WC gives substitutional indium on the zirconium site (In_Zr) in ferroelectric orthorhombic ZrO₂ (1 in 8) (remark: doubtful: it includes the strain energy of another functional's geometry) a substitution energy of 8.01 eV.
WC gives Sb substituting for Si in ZrSiO4 (space group I41/amd) (1 in 6) (remark: doubtful: it includes the strain energy of another functional's geometry) a substitution energy of 8.46 eV.